Calculated properties

Mg2CdO3 (I4/mmm) by DFT-HSE06 -> calculated E_g 2.76 eV
Hf3SnO8 (Immm) by r2SCAN+rVV10 -> density 8.74 g/cc, decomposition energy (negative if stable) 56 meV/atom, E_coh per atom 7.19 eV/atom
La2B3C2(101) surface (Cmmm) by DFT-r2SCAN -> surface energy γ 1.01 J/m^2
Cu2MgGeTe4 (I-42m) by r2SCANh -> calculated E_g 0.91 eV
Sc5N4 (R-3m) by DFT-r2SCAN -> shear elastic modulus 89 GPa, E 223 GPa
Sr3ZnO4 (R-3c) by DFT-r2SCAN -> density 5.21 g/cc, decomposition energy (negative if stable) 61 meV/atom, E_coh per atom 4.87 eV/atom
Ca3Mg2Ni13 (R-3m) by r2SCAN+rVV10, for the best-conducting or the mean polarisation -> first plasmon energy E_p (best-conducting or mean polarisation) 9.16 eV
Ca3MgO(211) surface (Pm-3m) by DFT-r2SCAN -> surface energy γ 0.72 J/m^2
WCo3 (P-6m2) by DFT-r2SCAN -> median-to-maximum ratio of the plasma frequencies along the three principal axes 1, solar absorptance of a flat surface 31 %, visible light transmittance of a film 200 nm thick 0.00 %, −ε_1/ε_2 at 555 nm 0.43, optical reflectance for 555 nm light 68 %, difference in %R between polarizations (λ = 555 nm) 7 points
L10 FeNi by DFT-r2SCAN -> absolute ratio of negative- to positive-Grüneisen mode contributions to thermal expansion at room temperature, calculated with r²SCAN 0.00 %, orientationally averaged coefficient of linear thermal expansion α_L at room temperature from fully quasiharmonic r²SCAN calculations 13.5 ppm/°C
monoclinic CuMnO2 by Boltzmann equation in r2SCAN+U -> wave-like tunneling fraction of the lattice thermal conductivity at room temperature from the Boltzmann transport equation with r2SCAN+U 1.00 %, mean phonon Γ/ω (r2SCAN+U, 300 K) 1.9 %
TcFe6Si (Cmmm) by DFT-r2SCAN -> atomic volume 12.0 A^3/atom
AgMg2AlTe4 (I-42m) by DFT-r2SCAN -> density 4.46 g/cc, decomposition energy (negative if stable) 5 meV/atom, E_coh per atom 3.11 eV/atom
Cd3SeS2 (Cc) by DFT-r2SCAN -> atomic volume 26.5 A^3/atom
KGe2V3O9 (P63/mmc) by r2SCAN+U -> bulk modulus 105 GPa
NbBO4 (I41/amd) by DFT-HSE06 -> calculated E_g^dir 4.31 eV